Simulation summary

chalcopyrite ZnSiSb₂, neutral silicon vacancy (V_Si), Si-rich | r²SCAN+rVV10 (remark: ends as Sb on Si's site beside a vacancy of Sb) | change in total magnetic moment 0.0 μB
defect spinel Zn₂Ti₃O₈, neutral zinc vacancy (V_Zn), Zn-rich | r²SCAN | change in total magnetic moment 0.0 μB